Simulation summary

[RPBE] orthorhombic PtSi in Pnma, (010) face, film thickness 5.4 Å (remark: doubtful: it includes the strain energy of another functional's geometry): surface energy = 1.38 J/m²
[HSE06@PBE] Al2CS in P3m1, (11-20) surface, 5.2 Å film: calculated smallest direct gap = 1.657 eV
[HSE06] LuAlO₃ in R32: calculated band gap = 6.10 eV
[PBEsol] HgZn₅S₃Se₃ in P3m1: elastic constant C13 = 43.87 GPa, elastic constant C33 = 124.8 GPa, elastic constant C44 = 23.73 GPa